DFT results

Crystal & Case & Method & Remark & Result \\
\hline
gaseous BCl2(NMe2) & name: dichloro(dimethylamino)borane & B2GP-PLYP-D3(BJ)//ωB97X-D3(BJ) & not checked against measurements; the ion is at best metastable & negative-ion vertical detachment energy 0.64 eV \\
B2 nickel monoaluminide & Sb replacing Ni & RPBE & not checked against measurements & principal value of the isotropic elastic dipole tensor, P (positive = expansive) 16.0 eV \\